| Compound | Space group | Case | Theory | Remark | Result |
|---|---|---|---|---|---|
| PdZn₃N | Pm3̄m, no. 221 | - | HSE06 | - | lowest optical phonon at the zone centre (negative if imaginary) -57.24 cm⁻¹ |
| CaMg₃ | Fm3̄m, no. 225 | - | PBEsol | - | formation energy -0.06 eV/atom |
| Ba₂SrCu₆Ga₃ | C2/m, no. 12 | - | MACE-MPA-0 (machine-learned potential) | - | transverse speed of sound in a polycrystal 1.961 km/s; elastic Debye temperature 229.9 K |
| LiBa4CuC2O10 | I-42m | -0.75% uniaxial strain along [100] | PBEsol | - | volume 13.7 Å³/atom |
| ZrSn₃S₈ | R3̄m, no. 166 | - | MS-B86bl | doubtful: it includes the strain energy of another functional's geometry | formation energy -0.57 eV/atom |
| CaRhCu4 | F-43m | - | vdW-DF3-opt2 | - | formation energy -0.11 eV/atom |
| BaZrN₂ | I4̄2d, no. 122 | - | PBEsol | - | hole mass (harmonic mean over directions) 0.883 m_e; shear modulus (Hill average) 27.93 GPa; Young's modulus (Hill average) 75.56 GPa; elastic constant C11 182.2 GPa; elastic constant C12 67.57 GPa |
| XeF2 | I4/mmm | at 2 GPa | vdW-DF3-opt1 | - | lowest optical phonon at the zone centre (negative if imaginary) 151.6 cm⁻¹ |
| Cs₂SnGeF₂Br₄ | Pm, no. 6 | - | HSE06 | - | mean distance from Sn to its nearest neighbour 2.048 Å; mean distance from Ge to its nearest neighbour 1.823 Å |
| B₄N₃P | Cm, no. 8 | -1% biaxial strain parallel to (001) | GW (G₀W₀@r²SCAN) | - | theoretical smallest direct gap 2.139 eV |
| ordered Cd₀.₂Hg₀.₈Te | I4̄m2, no. 119 | - | mBEEF | doubtful: it includes the strain energy of another functional's geometry | formation energy -0.31 eV/atom |
| ordered Sn₀.₅Si₀.₅O₂ | I4̄, no. 82 | - | r²SCAN | without LO-TO splitting | highest zone-center phonon frequency 970 cm-1 |
| Y₂C₃N₆ | C2/m, no. 12 | -1.5% biaxial strain parallel to (001) | r²SCAN | - | theoretical band gap 2.72 eV |
| ZrMoS₄ | Cm, no. 8 | - | r²SCAN+D3(BJ) | without LO-TO splitting | highest zone-center phonon frequency 390 cm-1 |
| SiO₂ (silica) | Ibam, no. 72 | uniaxial [100] strain of -1.2% | r²SCAN | - | longest distance from O to its first shell of neighbours 1.623 Å; mean transverse strain -0.053 % |
| Li₇Sb | P6̄m2, no. 187 | - | r²SCAN+SOC | - | formation energy -0.28 eV/atom |